formula & space group & system & method & result \\
\hline
In2Ga2AlP5 & R3m & -2.4% biaxial strain in the (0001) plane & GFN1-xTB (tight binding) & atomic volume 22.8 Å³/atom \\
rhombohedral ScInGa$_{2}$O$_{6}$ & R3 & - & GGA-PBEsol & effective mass of electrons 0.29 m0 \\
rhombohedral ordered PbHf$_{0.5}$Ti$_{0.5}$O$_{3}$ & R3m & - & MACE-MPA-0 (machine-learned potential) & atomic volume 13.7 Å³/atom \\
TeMoO6 & P4/mmm & - & PET-MAD-S 1.6 (machine-learned potential) & atomic volume 13.6 Å³/atom \\
CuPt-ordered Ga$_{0.5}$Al$_{0.5}$As & - & ε_[0001] = -2.25%, uniaxial & GFN1-xTB (tight binding) & energy relative to the unstrained structure 3.412 meV/atom; σ (uniaxial, tension positive) -2.126 GPa \\
trigonal TaSn$_{2}$S$_{3}$Se$_{3}$ & P3m1 & under an applied pressure of 1 GPa & PBE+D3(BJ) & cell parameter a 3.612 Å; unit cell dimension c 17.46 Å; mass density 6.325 g cm⁻³; average distance from each atom to its closest neighbor 2.596 Å; shortest Ta nearest-neighbour distance 2.621 Å; distance from tantalum to the furthest atom in its first coordination sphere 2.623 Å \\
Pb2SnTiO6 & Fm-3m & -2.25% biaxial strain in the (001) plane, other dimensions held & r²SCAN+SOC & effective mass of electrons 0.29 m0 \\
tetragonal Pb$_{2}$ZrNbO$_{6}$ & P4/mmm & under an applied pressure of 20 GPa & PBE+SOC & theoretical band gap 0.00 eV \\